First-principles data

the reaction C2H5* → CH3* + CH2* on Ru(10-11) / rev-vdW-DF2 (remark: this method missed its lab check) / activation barrier from the adsorbed reactant 0.92 eV
NH3 on bare θ-TaN(0001) with an Ta outermost layer, intact molecule, surface coverage 1.12 nm^-2 / vdW-DF2 (remark: the same calculation in r2SCAN+rVV10 missed its lab check; the surface is metastable, as it has a lower form) / adsorption energy (negative if bound) -1.00 eV
HfSiO4-on-silicon system with (001) substrate orientation, O atom (bonded to 2 Si at 1.60 Å with an angle of 161°; 6.9 Å into the amorphous HfSiO4 from the interface) in a stack / HSE06 ΔSCF (remark: atoms' shifts narrowly missed their lab check; one small model of the interface) / core-level O 1s binding-energy shift (relative to the mean line inside the amorphous HfSiO4) 0.87 eV
As dangling bond (backed by one As, one Ga and one In) with added H near the interface of Al2O3 on As-terminated In0.5Ga0.5As(001), 0.9 Å below the upper Al2O3/As-terminated In0.5Ga0.5As(001) interface (interface 1), in the In0.5Ga0.5As / HSE (remark: one site in one model; a metastable level; a lower structure may be missing; includes a wider rearrangement of the stack; the defect moves or rebonds away from this site; this method missed its lab check) / transition level above valence band of In0.5Ga0.5As (-1/-2) 0.03 eV
aqueous conversion of [MnF3(H2O)3]⁻ (distorted octahedral, sextet) to [MnF3(H2O)]⁻ (tetrahedral, sextet), water gained or lost referenced to the liquid / LC-ωPBE-D3(BJ)/SMD//B3LYP-D4 with no outer waters (remark: not checked against measurements) / standard Gibbs energy change at 25 °C -27.2 kJ/mol
oxygen-deficient Al-doped rutile TiO2 (2 Ti-site Al and 1 O vacancy in 8 f.u.), lowest arrangement found, (110) film strained 50% of the way to the lattice of SnO2, space group P1, the ideal rutile cell's axes a ≤ b / r²SCAN+rVV10 (remark: not checked against measurements; functionals disagree on whether it's polar; the cell is polar, so this may be a frozen ferroelectric's response; undoped rutile TiO2 comes out much too soft; includes local shifts around the defects) / ionic polarization from formal charges 20.3 μC/cm²
Ga4Nb5 (P63/mcm, #193), relaxed using the r2SCAN functional / GGA-PBEsol / mean Fermi velocity 3.26 ×10⁵ m/s
gas-phase reaction Ge(OtBu)4 → Ge(OtBu)3 + OtBu / a collision-limit estimate on r²SCAN-D4//PBE0-D3(BJ) (remark: not checked against measurements) / log10 of an upper bound on the high-pressure rate constant in s⁻¹ (200 °C) -18.3 / log10 of an upper bound on the high-pressure rate constant in s⁻¹ (300 °C) -11.3 / log10 of an upper bound on the high-pressure rate constant in s⁻¹ (400 °C) -6.5
the gas-phase reaction MnCp(CO)2(PEt3) → MnCp(CO)(PEt3) + CO / a collision-limit estimate on r²SCAN-D4//PBE0-D3(BJ) (remark: not checked against measurements; the functionals disagree widely) / log10 of an upper bound on the high-pressure rate constant in s⁻¹ (200 °C) -6.5 / log10 of an upper bound on the high-pressure rate constant in s⁻¹ (300 °C) -1.9 / log10 of an upper bound on the high-pressure rate constant in s⁻¹ (400 °C) 1.3
gaseous GeH2(OH)2, name: dihydroxygermane / binary-encounter-Bethe (BEB) theory on Hartree-Fock orbitals with an ωB97M-V threshold (remark: not checked against measurements) / total electron-impact ionization cross section at 100 eV 7.03 Å² / total electron-impact ionization cross section at 200 eV 5.80 Å² / total electron-impact ionization cross section at 500 eV 3.51 Å² / total electron-impact ionization cross section at 1000 eV 2.15 Å²
(0001) face of beta-Si3N4 carrying 6.0 NH2 sites and 6.0 NH sites per nm², band of the rock of NH2 bonded to Si (5 modes per cell) at the reacting site before the step N-H* + Hf(NMe2)4 → N-Hf(NMe2)3* + HNMe2, slab model with a cell area of 1.5 nm² / r²SCAN+rVV10 (remark: such values missed their lab check in r2SCAN+rVV10) / harmonic wavenumber of the band's lowest mode 852 cm-1 / harmonic wavenumber of the band's highest mode 909 cm-1 / harmonic wavenumber (as seen by a field normal to the surface) 873 cm-1 / harmonic wavenumber (as seen by a field parallel to the surface) 868 cm-1
NbF2⁺ formation from gas-phase NbF2Cl (e⁻ + NbF2Cl → NbF2⁺ + Cl + 2e⁻) / r²SCAN-D4//ωB97X-D3(BJ) (remark: not checked against measurements) / thermochemical threshold energy at 0 K 12.72 eV
the gas-phase reaction SiMe3(hfac) → SiMe3 + hfac, hfac: hexafluoroacetylacetonato / PBE0-D3(BJ) / shortest Si-O distance to the leaving ligand in the reactant 1.706 Å / longest Si-O distance to the leaving ligand in the reactant 3.239 Å / total Wiberg-Mayer bond order to the leaving ligand 0.64 / relaxed force constant of the bond that breaks 310 N/m / Bader charge on the leaving ligand in the reactant -0.88 e / electronic dissociation energy to unrelaxed fragments 480 kJ/mol
C substituting for one Nb atom at a depth of 2.2 Å in Nb(110), C moves off-site on relaxation / rev-vdW-DF2 (remark: this method missed its lab check on pure metals; metastable, as a structure with a displaced host atom lies over 1 eV lower) / substitution energy (C taken from gaseous CH4 minus 2 H2, Nb returned to solid Nb) 3.00 eV / segregation energy (from the like site 4.6 Å deep, negative if this site is favored) 0.06 eV
amorphous InGaZnO4 (a-InGaZnO4), Zn atom (neighbours O at 1.90, 2.02, 2.04 and 2.32 Å; H at 1.78 Å; nearest metal Zn at 2.93 Å; 1.78 Å from the defect) at an O vacancy holding two H (charge +1; as two H on metals; the missing O was bonded to 2 In, 1 Ga and 1 Zn; nearest metals Ga at 2.1 Å, In at 2.2 Å, Zn at 2.3 Å, In at 2.5 Å and Zn at 3.2 Å) / HSE06 on r²SCAN geometries (remark: a learned potential made the glass; the structure isn't a minimum in HSE06; this form is never the stable one in HSE06) / net s spin on the atom (in its PAW sphere) -0.007 electrons / net p spin on the atom (in its PAW sphere) 0.011 electrons / net d spin on the atom (in its PAW sphere) 0.045 electrons
cleavage of the Ga–N bond by H3PO4 in water for the Ga(OH)2(H2O)-NHGa(OH)2(H2O) cluster model of GaN, 3 added explicit waters, c(etchant) = 1 mol/L, via initial addition of the new group to the metal / r²SCAN-D4/SMD//B3LYP-D4 (remark: this method missed its lab check; the change with temperature is unreliable; the metal has fewer neighbors than in many solids, so may react far more easily than its film; the metal may hold too few waters; ωB97M-V's barriers on metals are below measured ones; forms with a further bridge, which can be much lower, were left out) / log10 of the Eyring rate per bond in s⁻¹ (80 °C, 1 mol/L of etchant) 2.8 / log10 of the Eyring rate per bond in s⁻¹ (160 °C, 1 mol/L of etchant) 4.8
C (Fd-3m, #227), pair made of interstitial H and a Si substitutional, charge -1, atom: C with 3 C at 1.49 to 1.54 Å and 1 Si at 1.74 Å, 1.7 Å from the defect / HSE06 ΔSCF on r²SCAN geometries (remark: such values missed their lab check) / core-level C 1s binding-energy shift (relative to the perfect crystal) -2.74 eV
cleavage of the Si–H bond in Si(SiH3)(OH)2-H (Si cluster model) by aqueous OH⁻, 3 extra explicit H2O, [etchant] = 1 M, associative alternative to the lowest pathway found / LC-ωPBE-D3(BJ)/SMD//B3LYP-D4 (remark: this method missed its lab check) / Gibbs energy barrier at 25 °C (largest rise from the reactants or any minimum reached first) 45.5 kJ/mol
model structure 2 for the SiO2-on-Si(110) system, O atom (bonded to 2 Si at 1.61 to 1.62 Å with an angle of 122°; 3.3 Å from the defect's centre; 0.5 Å into the amorphous SiO2 from the interface) at a Si dangling bond (backed by three Si, a centre of the Pb family) (charge 0; spin moment 1 μB; 2.2 Å into the Si from the interface) in a stack / HSE06 ΔSCF (remark: atoms' shifts narrowly missed their lab check; one small model of the interface; the mean of any spin-split line) / core-level O 1s binding-energy shift (relative to the mean line inside the amorphous SiO2 without the defect) -1.06 eV
gaseous InF, name: indium monofluoride / r²SCAN-D4//ωB97X-D3(BJ) (remark: not checked against measurements) / vertical ionization energy 9.93 eV / adiabatic ionization energy 9.88 eV / vertical electron affinity 0.30 eV / adiabatic electron affinity 0.34 eV / anion vertical detachment energy 0.37 eV
bare Pt(111), one impact of a neutral 14.3 eV Xe atom, incident at 45° from the normal, on a line that passes 0.92 Å from Pt at the top and 1.05 Å from Pt at the top, slab at 0 K / r²SCAN molecular dynamics (remark: not checked against measurements; one trajectory, not a mean) / number of the slab's bonds left broken 0.00
GaP, pair made of a substitutional Zn impurity at the Ga site and a substitutional O impurity at the P site, charge 0, C3v symmetry, local vibrational mode: the highest of 2, 2-fold degenerate / PBEsol at r²SCAN's lattice (remark: may lie within the host's longitudinal optical band) / harmonic wavenumber (64-site cell, one k-point) 411 cm-1
reaction SnOBr2(g) + e⁻ → SnOBr⁻(g) + Br(g) / r²SCAN-D4//ωB97X-D3(BJ) (remark: not checked against measurements) / thermochemical threshold energy at 0 K -0.80 eV
the reaction CH2OH* → HCHO* + H* on Al/Ni-terminated NiAl(110) / harmonic transition-state theory on rev-vdW-DF2 (remark: this method missed its lab check on barriers) / log10 of the forward rate constant in s⁻¹ (200 °C) 9.2 / log10 of the forward rate constant in s⁻¹ (300 °C) 9.8 / log10 of the forward rate constant in s⁻¹ (400 °C) 10.3 / log10 of the backward rate constant in s⁻¹ (300 °C, per site at unit coverages) 5.0
thermal ALD of IrAl on Al/Ir-terminated IrAl(110) from Ir(C2H4)2Cp, then AlCl3, then H2, doses: 10 Pa for 2 s then 100 Pa for 10 s then 100 Pa for 10 s, with 5 s purges / a mean-field microkinetic model on rev-vdW-DF2 (worse than guessing on published processes) (remark: this model missed its lab check; the model has no sink for the precursor's carbon, so any that stays limits growth; self-limited growth) / net Al growth per cycle (300 °C) 1.5 atoms/nm² / net Ir growth per cycle (300 °C) 2.0 atoms/nm²
O at the Ir(111)/TaN(0001) coincidence interface with Ta-terminated WC-type TaN, 1 solute per 1.02 nm², 16:13 surface unit cell match, twist angle 13.9°, TaN strain 2.7% and 2.7% / RPBE (remark: the same calculation in r2SCAN missed its lab check; an idealized interface, with no sites tried inside the TaN; the conductor would break within itself first) / Rice-Wang change in the work of separation per solute atom (negative if embrittling) (solute on the TaN fracture surface) -3.08 eV
As2Se3 (C2/m, #12), substitutional Si impurity at the As site, 4i Wyckoff site, 6 Se neighbours, mean distance 2.68 Å, chemical potentials set to the elemental phases / HSE (remark: not checked against measurements) / formation energy with Fermi level in mid gap -0.61 eV / most stable charge with Fermi level in mid gap 1 e / formation energy with Fermi level at valence band top (charge +1) -1.12 eV / formation energy with Fermi level at valence band top (charge 0) -0.12 eV
amorphous hydrogenated silicon-rich nitride (SiN:H) with 13 atomic percent hydrogen (simulation cell Si52N56H16), reaction Si-H + HF → Si-F + H2 of one molecule with one Si-H bond, at one 1.47 Å Si–H bond selected for a low transition-state energy, attacked Si coordinated by 1 H and 3 N, leaving H by 1 Si / r²SCAN+rVV10 (remark: the glass is a bond-switching model) / zero-point correction to the energy of the molecule beside the bond before it reacts (relative to the free gas and the empty glass) 0.08 eV / zero-point correction to the reaction energy (from the free gas and the empty glass, with the by-product removed to the gas) -0.14 eV
Co-doped Pbcn HfO2 (3.12 cat.% Co) with compensating O vacancies on 1.56% of O sites, unstressed, disorder represented by a single Hf31CoO63 quasirandom cell / r²SCAN (remark: not checked against measurements) / energy relative to the polar Pca21 phase 37.2 meV per formula unit
substrate-free HfO2 film with a thickness of 8 cation layers, cut parallel to the (101) plane of the polar Pca21 crystal, bulk P ∥ c, 1×2 cell, 1 × [OH⁻(ads) on the +P face, H⁺(ads) on the −P face] per 73 Å² cell / one-shot HSE06 on r²SCAN+rVV10 orbitals and geometries (remark: not checked against measurements; sensitive to the arrangement of H; the k-mesh can miss a band edge) / ionisation energy (polarization's positive face) 6.07 eV / ionisation energy (polarization's negative face) 7.00 eV / electron affinity (polarization's positive face) 1.91 eV / electron affinity (polarization's negative face) 2.84 eV / calculated band gap (counting any surface states) 4.16 eV
substitution of Si by B at the coincidence interface formed by the Si-terminated (111) surface of CoSi2 and the Ta-terminated (0001) surface of WC-type TaN, 1 solute per 0.86 nm², 7:12 surface unit cell match, twist angle 10.9°, TaN strain -2.2% and -2.2% / r²SCAN (remark: this method missed its lab check; an idealized interface, with no sites tried inside the TaN; the conductor would break within itself first) / Rice-Wang change in the work of separation per solute atom (negative if embrittling) (solute on the TaN fracture surface) 1.69 eV / change in the work of separation per area (solute on the TaN fracture surface) 0.32 J/m²
Cu (Fm-3m, #225), Hf solute substituting for Cu at the edge dislocation with Burgers vector 1/2⟨110⟩, 1/2⟨110⟩(111) slip system, dislocation line along ⟨112⟩, one defect every 8.7 Å along the dislocation / GGA-PBEsol (remark: the same calculation in r2SCAN missed its lab check) / binding energy to the dislocation (positive if they attract) 0.53 eV